Computed values

Calculations on the reaction Mo(PhEt)2 → C16H19Mo* + H* (by C-H scission; Mo(PhEt)2 = bis(ethylbenzene)molybdenum) at a full inhibitor layer of pyridine (bound by pyridine → C5H4N* + ½ H2; 4.6 per nm²), less one molecule per cell, on clean Mo(110) (1.54 nm² cell, gas at 10 Pa) with transition-state theory on rev-vdW-DF2//r2SCAN+rVV10 (remark: not checked against measurements; a spectator ligand has slipped on or left its metal; a structure isn't fully relaxed; with estimated vibrations) yield a lg of the reactive collision probability at the surface at 250 °C of -15.8. Calculations on an N atom (bonded to 2 H and N, and to Ru of the surface) of intact adsorbed N2H4 on Ru(0001) slab with an ordered (2×2) overlayer of O adatoms in threefold hcp positions (¼ monolayer) (coverage 0.99 per nm²) with PBEsol ΔSCF on r2SCAN+rVV10 geometries (remark: not checked against measurements) yield a N 1s core-level shift relative to N bonded to 2 H and one N in gas-phase N₂H₄ after adding the work function of the adsorbate-free surface of -0.27 eV. With LC-ωPBE-D3(BJ)/SMD//B3LYP-D4, we obtain for the aqueous cleavage of the Si-N bond of Si(SiH3)(NH2)2-NHSiH3 (a cluster model of silicon-rich nitride) by HF (3 further explicit waters, etchant at 1 mol/L, associative path) (remark: this method missed its lab check) a TS5 Gibbs free energy w.r.t. reactants at infinite separation (H transfer, 25 °C) of -12.3 kJ mol⁻¹, a Gibbs energy change from the separated reactants to the fifth intermediate (adduct) at 25 °C of -17.7 kJ mol⁻¹ and a relative Gibbs energy of the post-reaction complex (25 °C, separated reactants as zero) of -69.8 kJ mol⁻¹. Calculations on a freestanding (101)-oriented rutile SnO₂ (P42/mnm) film 7 cation layers thick (bare) with one-shot HSE06 on r2SCAN+rVV10 orbitals and geometries (remark: not checked against measurements; the k-mesh can miss a band edge) yield an ionisation potential averaged over the two faces of 8.39 eV.